Computed values

Compound, Space group, Theory, Remark, Mixing energy relative to BeZnO2 and BeCdO2 in the Pmn21 structure [meV per atom]
ordered BeZn0.5Cd0.5O2, Pm, r2SCAN, doubtful: it includes the strain energy of another functional's geometry, 39.97